First-principles data

crystal	system	functional	remark	ETS for NH3 dissociation in r2SCAN [eV]
perovskite FeO3Sr	(211) facet	DFT (r2SCAN)	on (211), N next to Fe and Sr, H to Fe and O, at a higher saddle than the lowest, with the bond at 1.27 Å	-0.295